First-principles data

compound	space group	case	method	computed Eg [eV]
β-yttrium disilicate	-	-	PBEsol	4.8
CuBiO4	I-4	-	HSE06	1.7
Hf2Rh3Y	P4/mmm	-	HSEsol	0.0
C2Ge2Pb3Sn	Pmm2	-1.6% biaxial strain parallel to (001)	r²SCAN+SOC	0.0